Computed values

Compound & Case & Method & Remark & Result \\
\hline
ε-Au3In & at the r2SCAN equilibrium geometry, lattice constants ordered a < c < b & LAK & - & ρ₀λ product along a (constant mean free path approximation) 8.46 ×10⁻¹⁶ Ω m²; resistivity–mean free path product for transport along b, constant-λ approximation 9.28 ×10⁻¹⁶ Ω m²; product of bulk resistivity and electron mean free path for current along c, with constant mean free path 10.5 ×10⁻¹⁶ Ω m²; resistivity scaling figure of merit ρλ (constant-λ approximation, from orientation-averaged σ) 9.34 ×10⁻¹⁶ Ω m² \\
formation of the B(PH3)⁺/Cl⁻ ion pair in electron collisions with free BCl(PH3) molecules & - & PBE0-D3(BJ)//ωB97X-D3(BJ) & not checked against measurements; a ground state's spin is unsure; the neutral has a lower form & reaction threshold energy from thermochemistry at 0 K 8.14 eV \\
CO on the clean bixbyite Y2O3(111) surface & molecular adsorption, coverage 0.52 nm⁻² & r²SCAN+rVV10 & - & Ead (negative values indicate attraction to the surface) -0.50 eV \\
cyclo[CH2CH2CH2CH2CH2] adsorbed on Si-terminated ZrSi2(021) (axes c < a < b) & - & r²SCAN+rVV10//rev-vdW-DF2 & the same calculation in rev-vdW-DF2 missed its lab check & adsorption energy, with more negative values meaning stronger binding -0.42 eV; E_f (vs. CH4(g), H2(g)) 3.51 eV \\